Calculated properties

Crystal; Symmetry; System; Theory; Remark; Al 2p XPS binding energy shift from the pristine host (initial-state approximation, one atom 2.3 Å away from the defect center) [eV]; Al 2p XPS binding energy shift from the pristine host (initial-state approximation, one atom 2.5 Å away from the defect center) [eV]; Al 2p XPS binding energy shift from the pristine host (initial-state approximation, one atom 2.8 Å away from the defect center) [eV]; Al 2p XPS binding energy shift from the pristine host (initial-state approximation, one atom 3.1 Å away from the defect center) [eV]; Al 2p XPS binding energy shift from the pristine host (initial-state approximation, one atom 3.5 Å away from the defect center) [eV]; Al 2p XPS binding energy shift from the pristine host (initial-state approximation, one atom 4.0 Å away from the defect center) [eV]
alpha-Al2O3; #167; silicon substituting for aluminum adjacent to a missing oxygen atom, q = -1; DFT (r2SCAN); such values missed their lab check, which had only other elements; -0.99; -1.35; -0.04; -0.75; -0.81; -0.89